First-principles data

1. distrontium germanide (Sr2Ge) (Fm-3m, #225): LDA (remark: doubtful: the gap is so narrow that the bands may be inverted) mean electron mass 0.57 electron masses
2. Al2Ga4PAs5 (Pmm2): TASK (remark: doubtful) mean electron mass 0.20 electron masses
3. AlGaCdSSe3 (P1, #1): AM05 mean electron mass 0.19 electron masses
4. NaInTiF6 (P312): HISS (remark: doubtful) mean electron mass 5.29 electron masses
5. GaAlBP3 (P3m1): LDA mean electron mass 0.40 electron masses
6. BaLaScHfO6 (R3): r2SCAN mean electron mass 0.75 electron masses
7. CsNaAg2Se2 (P-3m1): LMBJ mean electron mass 0.20 electron masses
8. Rb2BaCd2O4 (C2/m): r2SCAN mean electron mass 0.44 electron masses
9. Al4In2Ag3Li3Se12 (I-4, #82): r2SCAN mean electron mass 0.23 electron masses
10. ZnLi2GeS2Se2 (C2, #5): optB88-vdW mean electron mass 0.22 electron masses
11. MgAlAsO (Pca21): optPBE-vdW mean electron mass 0.18 electron masses
12. InGeSbTe3 (P3m1, #156): LAK (remark: doubtful: it relaxed to a cell whose proportions differ from the given one's by over 8%) mean electron mass 0.25 electron masses
13. ZnPbSn2SeTe3 (Amm2, #38): HSE06 (remark: doubtful: the gap is so narrow that the bands may be inverted) mean electron mass 0.17 electron masses
14. AlIn6P5As2 (R3m, #160): r2SCAN mean electron mass 0.07 electron masses
15. CdMgO2 (I-42d, #122): LDA mean electron mass 0.23 electron masses
16. CdZnO4 (P21/c, #14): r2SCAN+rVV10 (remark: doubtful) mean electron mass 1.33 electron masses